Calculations on W2MoVS8 (space group Pmm2) with PBE+D3(BJ) yield an E_form of -1.0 eV atom⁻¹.

Calculations on TaMoC₂ (space group P4/mmm) with r2SCAN+D3(BJ) yield an E_form of -0.3 eV atom⁻¹.

Calculations on ordered Sr₀.₅Ca₀.₅NbO₃ (space group P4/mmm) with DFT (PBE) yield an E_form of -2.8 eV atom⁻¹.

Calculations on Zn3SiO5 (space group P4/nmm) with PBEsol+D3(BJ) (remark: doubtful: it includes the strain energy of another functional's geometry) yield an E_form of -1.9 eV atom⁻¹.

Calculations on InGaSe2 (space group P-3m1) with PET-OMAD-S+D3(BJ) (machine-learned potential) yield an E_form of -0.4 eV atom⁻¹.

Calculations on ordered Ba₀.₅Sr₀.₅Bi₂O₆ (space group P2/m) with MACE-MPA-0+D3(BJ) (machine-learned potential) yield an E_form of -1.6 eV atom⁻¹.

With DFT (PBE), we obtain for FeCS3 (space group R-3c) (remark: doubtful: it includes the strain energy of another functional's geometry) an E_form of 0.1 eV atom⁻¹.

Calculations on ordered SnSe₀.₂₅Te₀.₇₅ (space group R3̄m) with LAK (remark: doubtful: it includes the strain energy of another functional's geometry) yield an E_form of -0.1 eV atom⁻¹.

Calculations on Ta₂NbAl₉ (space group C2/m) with DFT (PBE) yield an E_form of -0.4 eV atom⁻¹.

With PET-OMAD-S (machine-learned potential), we obtain for orthorhombic perovskite CsCaI₃ an E_form of -1.8 eV atom⁻¹.

With DFT (PBE), we obtain for Pb₂ZrNbO₆ (space group Fm3̄m) an E_form of -2.2 eV atom⁻¹.

Calculations on wurtzite SnC (space group P63mc) with PET-MAD-S 1.6 (machine-learned potential) (remark: doubtful: it includes the strain energy of another functional's geometry) yield an E_form of 0.7 eV atom⁻¹.

Calculations on Ag₂CuSn (space group P2₁/m) with DFT (LDA) (remark: doubtful: it includes the strain energy of another functional's geometry) yield an E_form of 0.1 eV atom⁻¹.

With DFT (PBE), we obtain for Cu₃Ge (space group Pm3̄m) an E_form of 0.0 eV atom⁻¹.

With r2SCAN+rVV10, we obtain for SnSiO3 (space group P2/c) an E_form of -2.3 eV atom⁻¹.

With DFT (LDA), we obtain for Bi8Se3Te (space group P3m1) an E_form of -0.2 eV atom⁻¹.

With DFT (PBE), we obtain for Pt2GeSi (space group Pmc21) (remark: doubtful: it includes the strain energy of another functional's geometry) an E_form of -0.5 eV atom⁻¹.

With MACE-MPA-0 (machine-learned potential), we obtain for KPtS₆I (space group P312) an E_form of 0.0 eV atom⁻¹.

With BLYP, we obtain for Ta2NbSi6 (space group C222) (remark: doubtful: it includes the strain energy of another functional's geometry) an E_form of -0.1 eV atom⁻¹.

Calculations on KPCO (space group R3m) with DFT (LDA) yield an E_form of -0.6 eV atom⁻¹.

Calculations on Ni₂CuAl₃ (space group P4mm) with LAK (remark: doubtful: it includes the strain energy of another functional's geometry) yield an E_form of -0.4 eV atom⁻¹.

With PBE+D3(BJ), we obtain for GaS (space group P6₃mc) an E_form of -0.7 eV atom⁻¹. As measured, GaS (P63/mmc) has a formation enthalpy of -194.1 kJ/mol (298 K).

With DFT (PBE), we obtain for VWO₅ (space group I4mm) an E_form of -2.1 eV atom⁻¹.

Calculations on PbCaZr₂O₆ (space group P4/mmm) with DFT (PBE) (remark: doubtful: it includes the strain energy of another functional's geometry) yield an E_form of -2.9 eV atom⁻¹.

Calculations on FeCo2MnNi4 (space group P-4m2) with MACE-MPA-0 (machine-learned potential) yield an E_form of -0.1 eV atom⁻¹.

With DFT (PBE), we obtain for NaSb (space group P2₁/c) an E_form of -0.3 eV atom⁻¹. Experimentally, NaSb (P21/c) has a formation enthalpy of -15.8 kcal/mol (monoclinic, 298 K).

Calculations on klockmannite CuSe (space group P63/mmc) with DFT (LDA) yield an E_form of -0.1 eV atom⁻¹. When it is measured, the formation enthalpy is -39.5 kJ/mol (298 K).

Calculations on Ti₄C₃N (space group Pm3̄m) with DFT (r2SCAN) yield an E_form of -1.3 eV atom⁻¹.

Calculations on galena (PbS) (space group Fm3̄m) with PET-OMat-S (machine-learned potential) yield an E_form of -0.6 eV atom⁻¹. As measured, it has a formation enthalpy of -100.4 kJ/mol (298 K).

Calculations on ordered W₀.₅Mo₀.₅S₂ (space group P6̄m2) with rev-vdW-DF2 (remark: doubtful: it includes the strain energy of another functional's geometry) yield an E_form of -1.0 eV atom⁻¹.

With PET-OMAD-S (machine-learned potential), we obtain for Ti₄MoN₅ (space group R3̄m) an E_form of -1.6 eV atom⁻¹.

With DFT (PBE), we obtain for Sc4GaN5 (space group R-3m) (remark: doubtful: it includes the strain energy of another functional's geometry) an E_form of -1.6 eV atom⁻¹.